Simulation summary

When InAs (F-43m) with Sn on 1.56% of the As sites (2.8×10²⁰ cm⁻³) (periodic array of neutral dopants, at the undoped r2SCAN+rVV10 lattice, site symmetry -43m) is calculated with DFT-r2SCAN (remark: not checked against measurements), the mean nearest-neighbor distance of Sn is 2.727 Å, the displacement of Sn from the lattice site is 0.00 Å and the mean nearest-neighbor distance of the replaced atom in the undoped host is 2.634 Å.
When a Ga dangling bond (backed by three As) with Si in place of the Ga near the interface of Al2O3 on In0.5Ga0.5As(110) (1.1 Å into In0.5Ga0.5As from interface 1 (top (110) face of In0.5Ga0.5As, in contact with Al2O3)) is calculated with DFT-r2SCAN (remark: one site in one model; the same calculation in HSE06 missed its lab check), the transition level above valence band of In0.5Ga0.5As (+1/0) is 0.12 eV.
When an O atom (neighbours Zn at 2.11 Å (which has 5 O), Zn at 2.16 Å (4 O), In at 2.17 Å (5 O), In at 2.18 Å (3 O); 2.62 Å from the defect) at an O vacancy (charge 0; the missing O was bonded to 2 In and 1 Zn; nearest metals In at 1.2 Å, In at 2.1 Å, Zn at 2.2 Å, Zn at 3.1 Å and In at 3.4 Å) in amorphous oxide of In and Zn in the atomic ratio 5:1 (convolved with a 1 eV broadening function, energies calibrated on the observed peak of ZnO) is calculated with r²SCAN with a full core hole (remark: not checked against measurements; a learned potential made the glass), the peak cross-section of the O K-edge absorption (1st of 5 peaks) is 1.01 Mb, the peak cross-section of the O K-edge absorption (2nd of 5 peaks) is 0.85 Mb, the peak cross-section of the O K-edge absorption (3rd of 5 peaks) is 0.66 Mb, the peak cross-section of the O K-edge absorption (4th of 5 peaks) is 0.45 Mb and the peak cross-section of the O K-edge absorption (5th of 5 peaks) is 0.53 Mb.
We ran rev-vdW-DF2 on H substituting for one Si atom in the outermost layer of the Si/Ti-terminated C54-TiSi2(131) surface (axes a < b < c, H sits at the side of the vacancy, whose formation is included) and found that its height of H above the clean surface's top atoms is 0.78 Å, its displacement of H from the lattice site is 1.89 Å, its distance from H to the nearest Ti is 1.90 Å, its Bader charge of H is -0.57 e and its largest displacement of a host atom is 0.11 Å.
We ran DFT-HSE06 on interstitial Pd in wurtzite InN (P63mc) and found that its distance from the Pd atom to its nearest neighbour, N (charge +2) is 2.26 Å and its distance from the Pd atom to its nearest neighbour, N (charge +1) is 1.98 Å.
We ran DD-r²SCAN on Ge incorporated on the La sublattice (Ge_La) in A-type La2O3 (total magnetization (μB): 1 for q = 0, 0 for q = -1, metastable minimum for q = -1) (remark: one charge is never the lowest (negative U); one vibration describes it poorly; such barriers missed their lab check, and real ones can be far lower) and found that its classical capture barrier from the configuration-coordinate curves (electron capture at charge 0) is 0.18 eV and its Marcus capture barrier (electron capture at charge 0) is 0.08 eV.
When gaseous Ti(NMe2)3(O2CH) (name: tris(dimethylamido)(formato)titanium) is calculated with G0W0@ωB97X-D3(BJ)//ωB97X-D3(BJ) (remark: not checked against measurements), the binding energy of occupied level 19 (counted from the highest, with levels of like energy grouped) is 22.7 eV, the binding energy of occupied level 20 (counted from the highest, with levels of like energy grouped) is 27.0 eV, the binding energy of occupied level 21 (counted from the highest, with levels of like energy grouped) is 30.0 eV and the binding energy of occupied level 22 (counted from the highest, with levels of like energy grouped) is 33.0 eV.
We ran DFT-r2SCAN on an O atom (bonded to 2 In and 2 Zn; 3.32 Å from the defect) at an O vacancy with one H 2.4 Å away (charge -1; as H on metal; the missing O was bonded to 2 In, 1 Ga and 1 Zn; the metals nearest to the vacant site are In at 1.5 Å, In at 1.8 Å, Zn at 2.6 Å, Ga at 2.9 Å and Zn at 3.7 Å) in In-Ga-Zn oxide (amorphous, 5:1:3 metal atomic ratio) (remark: not checked against measurements; a learned potential made the glass; it may ionize in a larger cell; metals trap two of the electrons, and in HSE06 such forms are almost never as stable as charge +1; without the cell's charged background, about 0.2 eV higher per unit of positive charge; with the core hole its sign may differ) and found that its initial-state O 1s binding-energy shift (relative to its element's mean in the defect-free film) is -0.20 eV and its initial-state O 1s binding-energy shift (relative to the same atom without the defect) is -0.02 eV.
When Pt on Al's site in YAl3N4 (Cm) (an ordered alloy, on the 2a site with 4 N neighbours at a mean 1.95 Å) is calculated with G0W0@r²SCAN + r²SCAN relaxation energies (remark: spin-orbit coupling matters here, and is left out; less sure for a partly filled d or f shell; a charge may not be stable; the host's gap may be too narrow; not converged with the cell's size; not checked against measurements), the transition level above valence band (-1/-2) is 2.67 eV and the transition level above valence band (-2/-3) is 2.79 eV.
When wurtzite GaN with Mg on 25% of the cation sites and W on 8.33% of the cation sites (stress-free, one quasi-random Ga32Mg12W4N48 cell, uniform polarization reversal through the layered hexagonal structure) is calculated with DFT (LDA) (remark: not checked against measurements), the switching barrier is 241.5 meV per formula unit and the energy of the reversed state relative to the start, with the dopants left in place is 18.0 meV per formula unit.
When an O atom (bonded to 2 Ga and 1 Zn; 3.78 Å from the defect) at an O vacancy (charge +2; the missing O was bonded to 2 Ga and 1 Zn; nearest metals Ga at 2.0 Å, Zn at 2.5 Å, Zn at 3.1 Å, Ga at 3.2 Å and Zn at 3.4 Å) in amorphous In-Ga-Zn oxide (In:Ga:Zn = 1:3:6) is calculated with DFT-r2SCAN (remark: such values missed their lab check; a learned potential made the glass; includes a lasting rearrangement of the glass), the quadrupole coupling C_Q of ¹⁷O is 3.48 MHz and the field-gradient asymmetry η is 0.69.
We ran HSE06-D3(BJ)//r²SCAN+rVV10 on the etch step (*Ge)2(*SiH)Ge• + CH3F(g) → (*Ge)2(*SiH)GeF + CH3(g) (the dangling bond taking F from CH3F) on hydrogen-passivated Si0.5Ge0.5(100)-2×1 surface with a single H bonded to every dimer atom (1.22 nm² surface cell) (remark: its k-points omit Γ, so the gap may be too wide; one random arrangement of the alloy) and found that its lowest unoccupied level of the slab (after the step, with any gaseous product gone, relative to vacuum) is -3.56 eV.
We ran RPBE on B GB diffusion in fcc Cu (along the Σ3(111)[1-10] STGB) (remark: the same calculation in r2SCAN missed its lab check) and found that its segregation energy from its most stable site in bulk Cu (negative if bound) is 0.01 eV.
When Pt(CH3)3Cp adsorbed on Si-terminated PtSi(011) (axes b < a < c) precovered with 15.8 Si per nm² (surface cell area 1.58 nm²) is calculated with optB88-vdW//rev-vdW-DF2 (remark: the same calculation in rev-vdW-DF2 missed its lab check on clean surfaces; the search may have missed a lower arrangement of the layer; it binds differently on the clean surface), the change in adsorption energy from the clean surface (positive if weaker) is 0.13 eV.
When the reaction N-SiH3* + N2H4 → N-SiH2(NHNH2)* + H2 (co-reactant's ligand exchange; following N-H* + SiH3(NiPr2) → N-SiH3* + HNiPr2; the grafted Si is bonded to one NH of the surface) on (0001) surface of β-Si3N4 covered with NH2 (6.0 nm⁻²) and NH (6.0 nm⁻²) (1.50 nm² supercell) is calculated with r²SCAN+rVV10 (remark: the saddle covers only a later part of the step), the Si-N distance at the transition state (a bond that the reaction forms) is 1.77 Å, the H-N distance at the transition state (a bond that the reaction forms) is 1.02 Å, the H-H distance at the transition state (a bond that the reaction forms) is 1.16 Å, the N-H distance at the transition state (a bond that the reaction breaks, shorter of two) is 1.18 Å, the N-H distance at the transition state (a bond that the reaction breaks, longer of two) is 3.80 Å and the Si-H distance at the transition state (a bond that the reaction breaks) is 1.75 Å.
When Al on Au's site in Au (Fm-3m) is calculated with optB86b-vdW on r²SCAN geometries (remark: not checked against measurements), the solution energy (against bulk Al) is -0.91 eV.
When O vacancy near the amorphous Al2O3/amorphous SiO2 interface (distance to interface 2 = 3.2 Å, in a-Al2O3, Al coordination number 3) is calculated with HISS (remark: one site in one model; shallow levels aren't counted; a lower structure may be missing), the stable charge with the Fermi level at the VBM of amorphous Al2O3 is 2 e and the stable charge with the Fermi level at the CBM of amorphous Al2O3 is 0.00 e.
When a free-standing 0.83 nm thick (101) film of IrSi (Pnma) (12-atomic-layer slab, Ir-terminated on both sides, unrelaxed spacing of 0.21 Å to the subsurface Si layer) is calculated with PBEsol on rescaled r²SCAN geometries (remark: functionals differ widely on its moments), the density of states at the Fermi level is 0.543 states/(eV atom).
When an additional W atom in phosphosilicate glass (PSG) containing one P atom for every eight Si atoms (Fermi level in the centre of the gap) is calculated with PBEsol on r²SCAN geometries (remark: not checked against measurements; the glass is a bond-switching model; no lower charge was tried), the most stable charge state is 0.00 e.
We ran DFT-HSE06 on the Au–Bi complex (Au_Si–Bi_Si) in diamond cubic Si (ground-state configuration in each charge state) (remark: the spin is unsure) and found that its lowest principal value of the elastic dipole (positive if it expands the crystal) (charge +1, Fermi level at the valence band top) is 4.1 eV, its middle principal value of the elastic dipole (positive if it expands the crystal) (charge +1, Fermi level at the valence band top) is 12.2 eV and its highest principal value of the elastic dipole (positive if it expands the crystal) (charge +1, Fermi level at the valence band top) is 17.9 eV.
We ran DFT-r2SCAN on an In atom (bonded to 4 O and 1 H; to 5 O without the defect; 2.09 Å from the defect) at an O vacancy holding one H (charge +1; as H on metal; the missing O was bonded to 3 In and 1 Zn; nearest metals In at 2.1 Å, In at 2.2 Å, Zn at 2.2 Å, In at 2.4 Å and Ga at 2.9 Å) in In-Ga-Zn oxide (amorphous, 3:1:1 metal atomic ratio) (remark: not checked against measurements; a learned potential made the glass; without the cell's charged background, about 0.2 eV higher per unit of positive charge; with the core hole its sign may differ) and found that its initial-state In 1s binding-energy shift (relative to its element's mean in the defect-free film) is 0.25 eV and its initial-state In 1s binding-energy shift (relative to the same atom without the defect) is 0.52 eV.
We ran binary-encounter-Bethe (BEB) theory on G0W0 levels//ωB97X-D3(BJ) on gaseous YEt2(OH) (name: diethyl(hydroxo)yttrium) (remark: not checked against measurements) and found that its peak total electron-impact ionization cross section is 20.2 Å² and its electron energy at the peak of the ionization cross section is 71 eV.
When the Si–Ti complex (Si_C–Ti_Si) in 4H-SiC (P63mc) (4H polytype, charge -1, spin 1/2, on the quasi-cubic site of C and the quasi-cubic site of Si, about Cs symmetry, nucleus: Si with 4 C at 1.84 to 1.89 Å, 3.16 Å from the atom with the most spin, mean of 2 alike) is calculated with r²SCAN on HSE06 geometries (remark: a mean over unlike nuclei or directions; the isotropic part lacks core polarization), the isotropic ²⁹Si hyperfine coupling a is -15.3 MHz and the axial ²⁹Si hyperfine coupling b (A∥ = a + 2b) is -0.75 MHz.
We ran r²SCAN on r²SCAN+rVV10 geometries on a C atom (bonded to H and 2 C) of intact adsorbed Ir(acac)3 on pristine iridium (111) substrate (adsorbate coverage of 0.63 per nm²) and found that its Bader charge of C (ground state) is 0.10 e.